Simulation summary

[r²SCAN] AgAuTe in C2/m, (001) surface, 16.7 Å film: work function = 5.04 eV
[PBEsol+DMFT] Fe5Co3 in #123, Ga replacing Co (site 1 of 2), 1 in every 12 substituted: largest lasting moment of a d shell in the paramagnet = 2.156 μB, largest instantaneous moment of a d shell = 2.529 μB